| crystal | space group | system | theory | remark | result | expt. |
|---|---|---|---|---|---|---|
| NiInO3 | Pnma | - | MACE-MPA-0 (machine-learned potential) | - | frequency of the lowest Γ-point optical mode (negative values denote imaginary frequencies) -139.9 cm⁻¹ | - |
| MnPdP | P4/nmm | neutral Mn vacancy, 24-atom cell, from the pure elements | DFT-HSE06 | doubtful: it includes the strain energy of another functional's geometry | E_form 0.44 eV | - |
| WCuO4(001) surface | P21/c | 10.5 Å film | DFT-PBEsol | not the ground state; doubtful | workfunction 6.41 eV | - |
| NiMg6O8 | Fm-3m | neutral Li interstitial defect, 60-atom cell | r2SCAN+rVV10 | - | calculated largest eigenvalue gap in the neighborhood of the Fermi level 0.646 eV; calculated occupied-unoccupied gap 0.646 eV | - |
| Ni5O8(100) surface | C2/m | 4.5 Å film | vdW-DF2 | not the ground state | electron affinity 5.09 eV | - |
| Li2CN2 | I4/mmm | (100) surface, 7.3 Å film | DFT-r2SCAN | - | electron affinity 1.02 eV | - |
| ZnBaSeS | P2/m | - | DFT-r2SCAN | - | Debye characteristic temperature from elastic data 195.0 K | - |
| Ag3AuSc2 | P4mm | Cd on the Ag site (next to 5 Ag and 5 Sc), 1 in 12 | r2SCAN+rVV10 | - | energy of substitution 0.02 eV | - |
| Cd4Se3Te | Amm2 | S on the Te site, 1 in 4 | DFT-PBEsol | - | energy of substitution -0.64 eV | - |
| MnW4(100) surface | I4/m | 3.4 Å film | DFT-r2SCAN | - | density of states within about 0.2 eV of the Fermi energy 0.889 states/eV per atom; spin polarization ratio near the Fermi energy -38.03 %; highest spin magnetic moment among all atomic sites 3.675 Bohr magnetons | - |
| Al3Pt2La2Mg(010) surface | Cm | 4.3 Å film | DFT-HSE06 | - | workfunction 3.41 eV | - |
| alpha-V2O5 | Pmmn | P substituting for O (2-fold site), 1 in 20 | DD-PBE0 | - | calculated largest eigenvalue gap in the neighborhood of the Fermi level 0.866 eV; calculated occupied-unoccupied gap 0.000 eV; net spin magnetization integrated over the cell 3 Bohr magnetons; highest spin magnetic moment among all atomic sites 0.714 Bohr magnetons | undoped V2O5 (Pmmn): band gap = 2.1 eV |
| Ta2Pt3S2Se8 | C2/m | sheet, 1 layer | r2SCAN+D3(BJ) | - | workfunction 5.34 eV | - |
| Pd2Au3AgIn3 | P-62m | neutral Au vacancy, 27-atom cell | DFT-r2SCAN | - | mean outward displacement of first-shell atoms from the defect site -0.073 Å; largest atomic shift in the host crystal 0.234 Å | - |
| monoclinic WZnO4 | - | Bi on the W site, 1 in 8 | DFT-r2SCAN | doubtful: two programs disagree under PBEsol | energy of substitution 8.17 eV | - |
| orthorhombic GaLaO3 | Pnma | In on the Ga site, 1 in 8 | DFT-HSE06 | - | calculated largest eigenvalue gap in the neighborhood of the Fermi level 5.262 eV; calculated occupied-unoccupied gap 5.262 eV | undoped GaLaO3 (orthorhombic perovskite, Pnma): band gap = 4.4 eV |
| Ga7InN8 | Pm | Mg on the Ga site (site 2 of 7), 1 in 14 | PET-OMAD-S (machine-learned potential) | - | energy of substitution 0.46 eV | - |
| GaAuZr(010) surface | Pnma | 8.0 Å film | r2SCAN+D3(BJ)-ATM | - | E_surf 2.11 J/m2 | - |
| Ge3C2 | I-4m2 | In on the Ge site (site 1 of 4), 3.33% In | GFN1-xTB (tight binding) | - | density of states within about 0.4 eV of the Fermi energy 0.088 states/eV per atom | - |
| famatinite Cu3SbS4 | I-42m | Ru on the Sb site, 1 in 4 | DFT (LDA) | - | density of states within about 0.4 eV of the Fermi energy 0.303 states/eV per atom | - |
| ZrSn4S7Se3 | P3m1 | P substituting for Se (site 1 of 3), 1 in 9 | vdW-DF-cx | doubtful: the moment doesn't fit the electron count, so bands are partly filled on this k-mesh | net spin magnetization integrated over the cell 0.563 Bohr magnetons; highest spin magnetic moment among all atomic sites 0.090 Bohr magnetons | - |
| Ga8RuCo5Fe2 | I4/mmm | - | DFT-PBEsol | - | net spin moment 0.03 Bohr magnetons per atom | - |
| Mo3NbS7Se | Cm | - | rVV10 | - | density of states within about 0.4 eV of the Fermi energy 0.329 states/eV per atom | - |
| reidite (ZrSiO4) | I41/a | Ir on the Si site, 12.5% Ir | N12 | - | net spin magnetization integrated over the cell 0.999 Bohr magnetons; highest spin magnetic moment among all atomic sites 0.589 Bohr magnetons | - |
| Ga3In12Si2N13 | P1 | close pair | DFT-HSE06 | doubtful: it includes the strain energy of another functional's geometry | energy of the pair relative to the two isolated defects -3.298 eV | - |
| Zr3C | R-3m | - | PET-MAD-S 1.6 (machine-learned potential) | - | E_f -0.54 eV per atom | - |
| AlZnCoRh(110) surface | F-43m | 10.3 Å film | DFT (LDA) | - | density of states within about 0.2 eV of the Fermi energy 0.806 states/eV per atom | - |
| Zn5Pt6Zr(010) surface | Cmmm | 12.0 Å film | r2SCAN+SOC | doubtful: it includes the strain energy of another functional's geometry | E_surf 1.80 J/m2 | - |
| La5Pb3Sb | P63/mcm | neutral Sb vacancy, 36-atom cell | DFT-HSE06 | - | density of states within about 0.4 eV of the Fermi energy 0.604 states/eV per atom | - |
| Sn7CdO8 | Pmm2 | neutral vacant Sn site (site 3 of 4), 32-atom cell, from the pure elements | DFT (LDA) | doubtful: it includes the strain energy of another functional's geometry | E_form 2.45 eV | - |
| ZnLiCl3 | - | neutral vacant Cl site (2-fold site) in a sheet, 40-atom cell | SCAN+rVV10 | doubtful | electron affinity 4.97 eV | - |
| InGa2AsSb2 | Cm | - | PET-OMat-S (machine-learned potential) | - | bulk modulus K 44 GPa | - |